DFT results

Compound & Case & Method & Remark & Result \\
\hline
clean copper (111) surface & reaction [C5H4N]* + Ru(tmm)(CO)3 → [C5H4N]Ru(tmm)(CO)2* + CO (Ru(tmm)(CO)3 = tricarbonyl(trimethylenemethane)ruthenium) at a full inhibitor layer of pyridine (bound by pyridine → C5H4N* + ½ H2; 4.7 per nm²), less one molecule per cell,, 10 Pa gas pressure, 1.48 nm² cell & transition-state theory on r²SCAN+rVV10 & not checked against measurements; from a constrained structure, not a true saddle; with estimated vibrations & log10 of the prefactor of the reaction from the adsorbed state in s⁻¹ at 250 °C 13.0; lg(k/s⁻¹) for the reaction starting from the adsorbed state, 250 °C -17.4 \\
methylated amorphous SiO2 (a model of SiOCH), with 2.8 Si-CH3 and 1.4 OH per nm² & reaction [CH3O3S]* + Ru(tmm)(CO)3 → [CH3O3S]Ru(tmm)(CO)2* + CO (Ru(tmm)(CO)3 = tricarbonyl(trimethylenemethane)ruthenium) at a full inhibitor layer of methanesulfonic acid (bound by MeSO3H + OH* → CH3SO3* + H2O; 0.7 per nm²), 1.45 nm² cell, gas at 10 Pa & transition-state theory on r²SCAN+rVV10 & not checked against measurements; an unconfirmed saddle; one patch of a glass that a learned potential made; the slab may have a lower form; with estimated vibrations & log10 of the prefactor of the reaction from the adsorbed state in s⁻¹ at 250 °C 13.1; lg(k/s⁻¹) for the reaction starting from the adsorbed state, 250 °C -5.4 \\
amorphous MoO$_{3}$ with an OH density of 4.1 nm⁻², as a model of native Mo oxide & reaction butanal → butanal* (bound by its C and its O), 10 Pa gas pressure, 1.46 nm² cell & transition-state theory on r²SCAN+rVV10 & this method missed its lab check on sticking probabilities; a lower path may exist; one patch of a glass that a learned potential made; with estimated vibrations & log10 of the prefactor of the reaction from the adsorbed state in s⁻¹ at 250 °C 11.8; lg(k/s⁻¹) for the reaction starting from the adsorbed state, 250 °C 0.3 \\
clean TiN(100) surface & reaction MoO2Cl2 → MoO2Cl* + Cl* at a full inhibitor layer of butyltrihydroxysilane (bound by Si(nBu)(OH)3 → SiC4H11O3* + ½ H2; 5.6 per nm²), 10 Pa gas pressure, 1.78 nm² cell & transition-state theory on r²SCAN+rVV10 & not checked against measurements; from a constrained structure, not a true saddle; its electronic state is in doubt; with estimated vibrations & log10 of the prefactor of the reaction from the adsorbed state in s⁻¹ at 400 °C 10.5; lg(k/s⁻¹) for the reaction starting from the adsorbed state, 400 °C -30.3 \\
hydroxylated monoclinic ZrO2(-111), with 4.5 bridging OH per nm² & reaction Ru(tmm)(CO)3 → Ru(tmm)(CO)2* + CO (Ru(tmm)(CO)3 = tricarbonyl(trimethylenemethane)ruthenium) at a full inhibitor layer of butylphosphonic acid (bound by BuPO3H2 + OH* → PC4H10O3* + H2O; 4.5 per nm²), less one molecule per cell,, 1.33 nm² cell, gas at 10 Pa & transition-state theory on r²SCAN+rVV10 & not checked against measurements; a surface atom is drawn up, over an unknown barrier; from a constrained structure, not a true saddle; the reference layer relaxed to a lower form; with estimated vibrations & log10 of the prefactor of the reaction from the adsorbed state in s⁻¹ at 250 °C 12.9; lg(k/s⁻¹) for the reaction starting from the adsorbed state, 250 °C -47.5 \\
clean ruthenium (0001) surface & reaction Ru(C6H6)(chd) → Ru(chd)* + C6H6* (Ru(C6H6)(chd) = (benzene)(1,3-cyclohexadiene)ruthenium) at a full inhibitor layer of bis(dimethylamino)dimethylsilane (bound by SiMe2(NMe2)2 → SiC6H17N2* + ½ H2; 1.9 per nm²), 10 Pa gas pressure, 1.57 nm² cell & transition-state theory on r²SCAN+rVV10 & not checked against measurements; a higher saddle may lie on the way; an unconfirmed saddle; the inhibitors move aside, over an unknown barrier; with estimated vibrations & log10 of the prefactor of the reaction from the adsorbed state in s⁻¹ at 250 °C 11.9; lg(k/s⁻¹) for the reaction starting from the adsorbed state, 250 °C 3.2 \\
OH-covered Cu$_{2}$O(100) (5.6 bridging OH per nm²), a model for native Cu oxide & reaction [C4H9O3P]H* + MoCl5 → [C4H9O3P]MoCl4* + HCl at a full inhibitor layer of butylphosphonic acid (bound by BuPO3H2 + OH* → PC4H10O3* + H2O; 5.6 per nm²), less one molecule per cell,, 10 Pa gas pressure, 1.43 nm² cell & transition-state theory on r²SCAN+rVV10 & not checked against measurements; from a constrained structure, not a true saddle; its electronic state is in doubt; the adsorbed precursor is ionized, so this holds only at about one per cell; the reference layer relaxed to a lower form; the true top may be higher; with estimated vibrations & log10 of the prefactor of the reaction from the adsorbed state in s⁻¹ at 400 °C 11.6; lg(k/s⁻¹) for the reaction starting from the adsorbed state, 400 °C -2.1 \\
β-Si$_{3}$N$_{4}$(0001) slab carrying 6.0 OH and 6.0 NH surface groups per nm² & reaction N-H* + RuO4 → N-RuO3(OH)*, 10 Pa gas pressure, 1.50 nm² cell & transition-state theory on r²SCAN+rVV10 & this method missed its lab check on sticking probabilities; a lower path may exist; the slab has a lower form; with estimated vibrations & log10 of the prefactor of the reaction from the adsorbed state in s⁻¹ at 250 °C 12.3; lg(k/s⁻¹) for the reaction starting from the adsorbed state, 250 °C -8.4 \\
amorphous Al$_{2}$O$_{3}$ surface bearing 7.2 OH groups per nm² & reaction O-H* + AlMe2(OiPr) → O-AlMe(OiPr)* + CH4 (AlMe2(OiPr) = isopropoxodimethylaluminium) at a full inhibitor layer of acetylacetone (enol) (bound by Hacac + OH* → C5H7O2* + H2O; 3.6 per nm²), less one molecule per cell,, 10 Pa gas pressure, 1.11 nm² cell & transition-state theory on r²SCAN+rVV10 & not checked against measurements; one patch of a glass that a learned potential made; the slab has a lower form; with estimated vibrations & log10 of the prefactor of the reaction from the adsorbed state in s⁻¹ at 250 °C 13.9; lg(k/s⁻¹) for the reaction starting from the adsorbed state, 250 °C 5.0 \\
a-Si$_{2}$N$_{2}$O with NH$_{2}$, OH and NH surface densities of 1.7, 3.4 and 3.4 nm⁻² & reaction O-H* + Ru(tmm)(CO)3 → O-Ru(CO)3(tmm·H)* (Ru(tmm)(CO)3 = tricarbonyl(trimethylenemethane)ruthenium) at a full inhibitor layer of (dimethylamino)trimethylsilane (bound by SiMe3(NMe2) + H* → SiC3H9* + C2H7N; 2.5 per nm²), 10 Pa gas pressure, 1.18 nm² cell & transition-state theory on r²SCAN+rVV10 & not checked against measurements; from a constrained structure, not a true saddle; its edge-sharing tetrahedra may be unusually reactive; one patch of a glass that a learned potential made; the slab has a lower form; with estimated vibrations & log10 of the prefactor of the reaction from the adsorbed state in s⁻¹ at 250 °C 12.9; lg(k/s⁻¹) for the reaction starting from the adsorbed state, 250 °C -22.7 \\
bare W(110) & reaction [C4H7O]* + Hf(NMe2)4 → NMe2* + [C4H7O]Hf(NMe2)3* (Hf(NMe2)4 = tetrakis(dimethylamido)hafnium) at a full inhibitor layer of butanal (bound by butanal → C4H7O* + ½ H2; 4.0 per nm²), 1.48 nm² cell, gas at 10 Pa & transition-state theory on r²SCAN+rVV10 & not checked against measurements; from a constrained structure, not a true saddle; with estimated vibrations & log10 of the prefactor of the reaction from the adsorbed state in s⁻¹ at 250 °C 8.5; lg(k/s⁻¹) for the reaction starting from the adsorbed state, 250 °C -26.2 \\
amorphous WO$_{3}$ surface bearing 4.1 OH groups per square nanometer, a model of the native oxide on W metal & reaction O-[C4H13NSi]* + MoO2Cl2 → O-MoOCl2(O[C4H13NSi])* at a full inhibitor layer of bis(dimethylamino)dimethylsilane (bound by SiMe2(NMe2)2 + 2 H* → SiC4H13N* + C2H7N; 2.0 per nm²), less one molecule per cell,, 10 Pa gas pressure, 1.46 nm² cell & transition-state theory on r²SCAN+rVV10 & not checked against measurements; one patch of a glass that a learned potential made; with estimated vibrations & log10 of the prefactor of the reaction from the adsorbed state in s⁻¹ at 400 °C 13.2; lg(k/s⁻¹) for the reaction starting from the adsorbed state, 400 °C -1.1 \\
OH- and H-passivated Si(100)-(2×1) with one of each on every dimer and the OH groups lined up on a single side of the row & reaction MoO2Cl2 → MoOCl2(H)* + O* (in which the surface's Si-Si bond parts, with what it took from the surface in brackets), 10 Pa gas pressure, 1.18 nm² cell & transition-state theory on r²SCAN+rVV10 & this method missed its lab check on sticking probabilities; with estimated vibrations & log10 of the prefactor of the reaction from the adsorbed state in s⁻¹ at 250 °C 12.9; lg(k/s⁻¹) for the reaction starting from the adsorbed state, 250 °C 2.0 \\
wz-CoO(0001) with 5.7 bridging OH nm⁻², as a model of the native oxide on cobalt & reaction Ru(tmm)(CO)3 → Ru(tmm)(CO)2* + CO (Ru(tmm)(CO)3 = tricarbonyl(trimethylenemethane)ruthenium) at a full inhibitor layer of acetic acid (bound by AcOH + OH* → C2H3O2* + H2O; 5.7 per nm²), less one molecule per cell,, 10 Pa gas pressure, 1.40 nm² cell & transition-state theory on r²SCAN+rVV10 & not checked against measurements; with estimated vibrations & log10 of the prefactor of the reaction from the adsorbed state in s⁻¹ at 250 °C 13.0; lg(k/s⁻¹) for the reaction starting from the adsorbed state, 250 °C -7.6 \\
amorphous HfO$_{2}$ surface bearing 6.7 OH groups per nm² & reaction O-[C4H12NSi]* + HfCl4 → O-HfCl3* + [C4H12NSi]Cl at a full inhibitor layer of bis(dimethylamino)dimethylsilane (bound by SiMe2(NMe2)2 + H* → SiC4H12N* + C2H7N; 1.7 per nm²), 10 Pa gas pressure, 1.19 nm² cell & transition-state theory on r²SCAN+rVV10 & not checked against measurements; an unconfirmed saddle; one patch of a glass that a learned potential made; with estimated vibrations & log10 of the prefactor of the reaction from the adsorbed state in s⁻¹ at 250 °C 13.1; lg(k/s⁻¹) for the reaction starting from the adsorbed state, 250 °C -17.4 \\
bare Mo(110) & reaction MoO2Cl2 → MoO2Cl* + Cl* at a full inhibitor layer of 1-hexyne (bound by BuCCH → C6H9* + ½ H2; 5.9 per nm²), less one molecule per cell,, 1.54 nm² cell, gas at 10 Pa & transition-state theory on r²SCAN+rVV10 & not checked against measurements; from a constrained structure, not a true saddle; the rate leaves out the wait in a deeper state, so may be far too fast; the top may be a constrained point on the way into the layer; with estimated vibrations & log10 of the prefactor of the reaction from the adsorbed state in s⁻¹ at 400 °C 12.2; lg(k/s⁻¹) for the reaction starting from the adsorbed state, 400 °C 7.7 \\
amorphous TiO$_{2}$ surface bearing 4.1 OH groups per nm² & reaction [C6H6N]* + Ru(tmm)(CO)3 → [C6H6N]Ru(tmm)(CO)2* + CO (Ru(tmm)(CO)3 = tricarbonyl(trimethylenemethane)ruthenium) at a full inhibitor layer of aniline (bound by aniline + OH* → C6H6N* + H2O; 2.7 per nm²), 10 Pa gas pressure, 1.46 nm² cell & transition-state theory on r²SCAN+rVV10 & not checked against measurements; an unconfirmed saddle; one patch of a glass that a learned potential made; with estimated vibrations & log10 of the prefactor of the reaction from the adsorbed state in s⁻¹ at 250 °C 12.5; lg(k/s⁻¹) for the reaction starting from the adsorbed state, 250 °C -6.2 \\
bare WC(0001), ending in W & reaction SiMe3(NMe2) → SiC4H12N* + CH3* (SiMe3(NMe2) = (dimethylamino)trimethylsilane), 10 Pa gas pressure, 0.88 nm² cell & transition-state theory on r²SCAN+rVV10 & this method missed its lab check on sticking probabilities; a lower, reacted state exists; with estimated vibrations & log10 of the prefactor of the reaction from the adsorbed state in s⁻¹ at 250 °C 10.8; lg(k/s⁻¹) for the reaction starting from the adsorbed state, 250 °C 5.6 \\